compound, system, method, remark, result
bare (0001) face of ruthenium, "reaction RuO4 → RuO4* (between the inhibitors) at a full inhibitor layer of 1-hexyne (bound by BuCCH → C6H9* + ½ H2; 6.3 per nm²), less one molecule per cell,, 1.57 nm² cell", r2SCAN+rVV10, not checked against measurements, reaction energy (from the separated reactants to the adsorbed products) -2.25 eV
"hydroxylated monoclinic HfO2(-111), with 2.3 terminal OH and 2.3 bridging OH per nm²", "reaction MoO2Cl2 → MoO2Cl* + Cl* at a full inhibitor layer of butanethiol (bound by BuSH + OH* → C4H9S* + H2O; 3.8 per nm²), 1.31 nm² cell", optB88-vdW//r2SCAN+rVV10, not checked against measurements; in the adsorbed product the ligand only bridges to the surface, reaction energy (from the separated reactants to the adsorbed products) -1.23 eV
bare (110) face of tungsten, "reaction [C6H6N]* + Si(OH)(OtBu)3 → OH* + [C6H6N]Si(OtBu)3* (Si(OH)(OtBu)3 = tris(tert-butoxy)(hydroxy)silane) at a full inhibitor layer of aniline (bound by aniline → C6H6N* + ½ H2; 2.7 per nm²), less one molecule per cell,, 1.48 nm² cell", r2SCAN+rVV10, not checked against measurements, reaction energy (from the separated reactants to the adsorbed products) -0.71 eV
amorphous MoO3 with 4.1 OH/nm² (model of the native oxide on Mo), "reaction O-H* + Ru(EtCp)2 → O-Ru(EtCp)* + EtCpH (Ru(EtCp)2 = bis(ethylcyclopentadienyl)ruthenium) at a full inhibitor layer of (dimethylamino)trimethylsilane (bound by SiMe3(NMe2) + H* → SiC3H9* + C2H7N; 2.7 per nm²), less one molecule per cell,, 1.46 nm² cell", optB88-vdW//r2SCAN+rVV10, not checked against measurements; one patch of a glass that a learned potential made, reaction energy (from the separated reactants to the adsorbed products) -0.56 eV; reaction energy (from the separated reactants to the separated products) 1.05 eV
bare (110) face of molybdenum, "reaction Hf(MeCp)2Me2 → Hf(MeCp)2Me* + Me* (Hf(MeCp)2Me2 = dimethylbis(methylcyclopentadienyl)hafnium), 1.12 nm² cell", rev-vdW-DF2//r2SCAN+rVV10, not checked against measurements, reaction energy (from the separated reactants to the adsorbed products) -2.39 eV
bare Cu(111), "reaction [C4H7O2]* + Ru(tmm)(CO)3 → [C4H7O2]Ru(tmm)(CO)2* + CO (Ru(tmm)(CO)3 = tricarbonyl(trimethylenemethane)ruthenium) at a full inhibitor layer of butanoic acid (bound by nPrCOOH → C4H7O2* + ½ H2; 6.1 per nm²), less one molecule per cell,, 1.48 nm² cell", optB88-vdW//r2SCAN+rVV10, not checked against measurements, reaction energy (from the separated reactants to the adsorbed products) 1.15 eV
bare TiN(100), "reaction MoO2Cl2 → MoO2Cl* + Cl* at a full inhibitor layer of 1-octanethiol (bound by OctSH → C8H17S* + ½ H2; 5.6 per nm²), 1.78 nm² cell", r2SCAN+rVV10, not checked against measurements; other bonds change too, reaction energy (from the separated reactants to the adsorbed products) -1.16 eV
hydroxylated wurtzite ZnO(0001) (5.6 bridging OH/nm²), "reaction O-H* + MoF6 → O-MoF5* + HF (with that O pulled off the surface in the product's settled form), 1.08 nm² cell", HSE06-D3(BJ)//r2SCAN+rVV10, not checked against measurements; the polar slab has an unscreened field, "reaction energy (from the separated reactants to the adsorbed products) -2.82 eV; reaction energy (from the separated reactants to the separated products) -2.31 eV; reaction energy (from the separated reactants to the separated products, with the surface annealed) -2.66 eV; desorption energy of the gaseous product 0.51 eV"
(110) face of silicon in which every outermost atom carries one hydrogen atom, "reaction Si-H* + Si3H8 → Si-SiH2(SiH3)* + SiH4, 1.25 nm² cell", ωB97M-V//r2SCAN+rVV10 with a CCSD(T) cluster correction, not checked against measurements, reaction energy (from the separated reactants to the adsorbed products) -0.56 eV; reaction energy (from the separated reactants to the separated products) -0.35 eV; desorption energy of the gaseous product 0.21 eV
"disordered RuO2/Ru(0001) with 3.8 OH nm⁻², a stand-in for ruthenium's native oxide", "reaction Mo(NMe2)4 → C8H23MoN4* + H* (by C-H scission; Mo(NMe2)4 = tetrakis(dimethylamido)molybdenum), 1.57 nm² cell", rev-vdW-DF2//r2SCAN+rVV10, not checked against measurements; a structure isn't fully relaxed; its electronic state is in doubt; one patch of a glass that a learned potential made, "reaction energy (from the separated reactants to the adsorbed products, with the surface annealed) -2.58 eV"
"β-Si3N4(0001) with 6.0 OH and 6.0 NH per nm², carrying the product of O-H* + Mo(C6H6)2 → O-Mo(C6H6)(C6H6·H)*", "reaction Mo(C6H6)(C6H6·H)* + H2 → MoH(C6H6)* + C6H6·H2, 1.50 nm² cell", HSE06-D3(BJ)//r2SCAN+rVV10, not checked against measurements; the slab has a lower form, reaction energy (from the separated reactants to the adsorbed products) 0.36 eV; reaction energy (from the separated reactants to the separated products) 0.62 eV; desorption energy of the gaseous product 0.26 eV
bare NiAl(110), "reaction Hf(NEtMe)4 → Hf(NEtMe)3* + NEtMe* (Hf(NEtMe)4 = tetrakis(ethylmethylamido)hafnium), 0.92 nm² cell", RPBE//r2SCAN+rVV10, not checked against measurements, reaction energy (from the separated reactants to the adsorbed products) 1.62 eV
Cl-terminated α-cristobalite SiO2(101) (4.9 Cl/nm²), "reaction MoOCl4 → MoOCl4* (with its Mo=O added across a bond of the surface's Si, which opens), 1.63 nm² cell", optB88-vdW//r2SCAN+rVV10, not checked against measurements, reaction energy (from the separated reactants to the adsorbed products) 1.37 eV
"AlN(0001), with NH2 on three in four of the top Al atoms and NH3 on the rest, carrying the product of Ru(chd)(CO)3 → Ru(chd)(CO)2* + CO", "reaction Ru(chd)(CO)2* + H2 → Ru(chd)(CO)2(H2) (which leaves the surface), 1.00 nm² cell", HSE06-D3(BJ)//r2SCAN+rVV10, not checked against measurements; the polar slab has an unscreened field; the surface rearranged as it relaxed, reaction energy (from the separated reactants to the separated products) -0.32 eV
Cu2O(100) with 5.6 bridging OH per nm² (a model of copper's native oxide), "reaction O-H* + MoO2(acac)2 → O-MoO(OH)(acac)2* (MoO2(acac)2 = bis(acetylacetonato)dioxomolybdenum), 1.43 nm² cell", HSE06-D3(BJ)//r2SCAN+rVV10, not checked against measurements, "reaction energy (from the separated reactants to the adsorbed products, with the surface annealed) -1.37 eV"
non-crystalline Al2O3 with 7.2 surface OH groups per square nanometer, "reaction O-H* + MoCl5 → O-MoCl4* + HCl at a full inhibitor layer of octylphosphonic acid (bound by OctPO3H2 → OctPO3H2*; 4.5 per nm²), less one molecule per cell,, 1.11 nm² cell", optB88-vdW//r2SCAN+rVV10, "not checked against measurements; a product has no bond to the surface, and might desorb; a surface atom is drawn up, over an unknown barrier; one patch of a glass that a learned potential made; the reference layer relaxed to a lower form; the slab has a lower form", reaction energy (from the separated reactants to the separated products) -0.83 eV
bare Co(0001), "reaction MoO2Cl2 → MoO2Cl2* (between the inhibitors) at a full inhibitor layer of butanal (bound by butanal → C4H7O* + ½ H2; 6.1 per nm²), less one molecule per cell,, 1.47 nm² cell", r2SCAN+rVV10, "not checked against measurements; the inhibitors move aside, over an unknown barrier; the reference layer relaxed to a lower form", reaction energy (from the separated reactants to the adsorbed products) -1.90 eV
"wurtzite CoO(0001) with 5.7 bridging OH per nm² (a model of cobalt's native oxide), carrying the product of O-H* + Mo(NMe2)4 → O-Mo(NMe2)3* + HNMe2", "reaction Mo(NMe2)3* + H2 → MoH(NMe2)2* + HNMe2, 1.40 nm² cell", optB88-vdW//r2SCAN+rVV10, not checked against measurements; its electronic state is in doubt; the precursor's own reaction is doubtful; the reference surface relaxed to a lower form; this method nearly closes the oxide's gap, reaction energy (from the separated reactants to the separated products) 0.51 eV